Simulation summary

Nb segregated to the (21-31) twin boundary of hcp Ru, Ru substitutional site, 2.2 Å off the boundary plane, 1 solute/0.93 nm² | r2SCAN (remark: this method missed its lab check) | segregation energy from a substitutional site in bulk Ru (negative if bound): -0.45 eV